{"compound": "BiNbZr", "space_group": "I4/mmm", "method": "r2SCAN", "cell volume per atom [Å³ per atom]": 22}
{"compound": "AsN₃Si₂", "space_group": "P2₁", "method": "rev-vdW-DF2", "remark": "doubtful: it includes the strain energy of another functional's geometry", "mixing energy relative to SiN₂ and SiAs₂ in the Pa3̄ structure [meV/atom]": 344.8}
{"compound": "Ta4Mo", "space_group": "P-1", "method": "LAK", "N(E) within ~0.4 eV of EF [states/eV per atom]": 0.893}
{"compound": "AgTaTe₃", "space_group": "Cmcm", "method": "r2SCAN", "formation energy from the elements [eV per atom]": -0.3}
{"compound": "GeH₄", "space_group": "I4̄3m", "method": "HSE06+D3", "remark": "doubtful: two programs disagree under rev-vdW-DF2", "calculated band gap Eg [eV]": 7.6}
{"compound": "SnTaV", "space_group": "Imma", "method": "PBEsol", "remark": "without LO-TO splitting", "highest phonon wavenumber at q = 0 (without LO–TO splitting) [cm-1]": 389}
{"compound": "BaO₂Zn", "space_group": "P3₁21", "system": "-1% uniaxial strain along [1-100]", "method": "r2SCAN", "lowest ω_opt(Γ) (< 0 if imaginary) [cm-1]": 75.88}
{"compound": "Sc3GaAlN5", "space_group": "I4mm", "method": "PET-MAD-S 1.6 (machine-learned potential)", "cell volume per atom [Å³ per atom]": 10}
{"compound": "Ge₃Ti₂Zn", "space_group": "Amm2", "method": "PET-OMAD-S (machine-learned potential)", "formation energy from the elements [eV per atom]": -0.5}
{"compound": "KPS", "space_group": "P2₁/m", "method": "WC", "remark": "doubtful: it includes the strain energy of another functional's geometry", "formation energy from the elements [eV per atom]": -0.6}
{"compound": "SiTiZr", "space_group": "I4/mmm", "system": "+2.4% biaxial strain in the (001) plane", "method": "HSE06", "calculated band gap Eg [eV]": 0.0}
{"compound": "TiSi3O8", "space_group": "Cmmm", "method": "HSE06+BSE", "binding energy of the first direct exciton [eV]": 0.743, "n(589 nm) with excitonic effects": 2.048}
{"compound": "N₅Ta₂W₃", "space_group": "P6̄m2", "method": "PET-OMat-S (machine-learned potential)", "elastic constant C44 [GPa]": 119.0, "isotropic Poisson ratio (VRH)": 0.299, "polycrystalline longitudinal elastic wave velocity vl [km s⁻¹]": 5.974, "speed of sound (shear waves, polycrystal) [km s⁻¹]": 3.199, "Debye temperature from elastic wave velocities [K]": 483.8}
{"compound": "MoWC2", "space_group": "P-1", "method": "PBEsol", "N(E) within ~0.4 eV of EF [states/eV per atom]": 0.454, "ω_max(Γ) of the simulation cell [cm-1]": 662.8, "mixing energy relative to WC and MoC in the Cmcm structure [meV/atom]": -5.419}
{"compound": "ordered Ba₀.₈Sr₀.₂O", "space_group": "I4/m", "system": "+2.25% shear strain between [110] and [001]", "method": "r2SCAN", "lowest ω_opt(Γ) (< 0 if imaginary) [cm-1]": 71.21, "average electronic part of the relative permittivity": 3.832, "directionally averaged long-wavelength refractive index": 1.958}
{"compound": "Co3AlNi2", "space_group": "P3m1", "method": "PBEsol", "N(E) within ~0.2 eV of EF [states/eV per atom]": 0.988, "spin polarization P close to the Fermi level [%]": -39.04, "Voigt–Reuss–Hill shear modulus [GPa]": 95.88, "VRH Young's modulus [GPa]": 248.6, "elastic constant C11 [GPa]": 326.4, "elastic constant C12 [GPa]": 155.9}